Computed values

compound  case  functional  remark  site-averaged initial-state O 1s CLBE shift relative to the same sites without the defect [eV]
amorphous InGaZnO4 of low density (5.24 g/cm³)  11 non-hydroxyl O atoms (those within 4 Å of the defect) at interstitial H (charge -1; as a hydroxyl; nearest metals Ga at 2.5 Å, In at 2.6 Å, Zn at 2.8 Å, In at 3.0 Å and In at 3.1 Å)  DFT (r2SCAN)  not checked against measurements; a learned potential made the glass; metals trap two of the electrons, and in HSE06 such forms are almost never as stable as charge +1; without the cell's charged background, about 0.2 eV higher per unit of positive charge  0.07